Within r2SCAN, Mn2Pt3Ni3 (space group P1) is found to have a theoretical band gap of 0.00 eV.